First-principles data

Compound  Space group  Case  Method  Remark  Result  lab value
AlCNW  #156  neutral N vacancy defect, 36-site supercell  DFT (PBE)  -  density of states within about 0.4 eV of the Fermi energy 0.349 states/eV per atom  -
monoclinic BaBiO3  #12  Pb-for-Bi substitution (site 1 of 2), x_Pb = 25%  r2SCAN meta-GGA  -  density of states within about 0.4 eV of the Fermi energy 0.104 states/eV per atom  -
GeSiSn2  #160  Sb-for-Ge substitution, x_Sb = 25%  r2SCAN meta-GGA  -  density of states within about 0.4 eV of the Fermi energy 0.214 states/eV per atom  -
TiWO5  Pmn21  -  r2SCAN+SOC  -  density of states within about 0.4 eV of the Fermi energy 0.001 states/eV per atom  -
Pd2Si  #139  neutral Si antisite on the Pd site, biaxially strained by +1.5% in the (001) plane, cell of 24 atoms  DFT-LDA  -  density of states within about 0.4 eV of the Fermi energy 0.454 states/eV per atom  -
Ga2NP  #156  S-for-N substitution, biaxial ε∥ = -2% on (0001), 25% S  SCAN  -  density of states within about 0.4 eV of the Fermi energy 0.114 states/eV per atom  -
GeSi3Ti3Zr  #6  neutral Si vacancy defect (site 2 of 3), 32-site supercell  DFT (PBEsol)  -  density of states within about 0.4 eV of the Fermi energy 0.530 states/eV per atom  -
body-centered cubic V  -  -  DFT (PBE)  -  density of states within about 0.4 eV of the Fermi energy 1.636 states/eV per atom; ħω_p (directional average) 8.412 eV; product of resistivity and electron mean free path, averaged over directions 3.370 10⁻¹⁶ Ω m²  plasma energy = 5.29 eV (from infrared Drude fit, optical)
MoPdS6Ti  #8  -  r2SCAN+D3(BJ)  -  density of states within about 0.4 eV of the Fermi energy 0.210 states/eV per atom  -
AuCuSn2  #156  Li-for-Cu substitution (site 3 of 3), 1 of 9 replaced  DFT (PBEsol)  -  density of states within about 0.4 eV of the Fermi energy 0.326 states/eV per atom  -
Si4TiW  #22  -  rev-vdW-DF2  -  density of states within about 0.4 eV of the Fermi energy 0.345 states/eV per atom  -
Ge2SiSn3  #156  P-for-Ge substitution (next to 4 Sn), x_P = 25%  r2SCAN meta-GGA  -  density of states within about 0.4 eV of the Fermi energy 0.171 states/eV per atom  -
α-CTa2  -  B-for-C substitution, 1 of 9 replaced  DFT (PBE)  doubtful: the average over energy may be far from the value at the Fermi level itself, and can even change the other way  density of states within about 0.4 eV of the Fermi energy 0.301 states/eV per atom  -
CrMoN6Ti4  #12  -  DFT-LDA  -  density of states within about 0.4 eV of the Fermi energy 0.481 states/eV per atom; electron spin polarization in an energy window around EF 8.54 %; largest atomic spin magnetic moment 1.857 Bohr magnetons  -
Co3NiSi4  R3  -  r2SCAN meta-GGA  -  density of states within about 0.4 eV of the Fermi energy 0.335 states/eV per atom  -
Fe  #63  biaxially strained by +1.5% in the (10-10) plane  PW91  doubtful  density of states within about 0.4 eV of the Fermi energy 1.405 states/eV per atom  -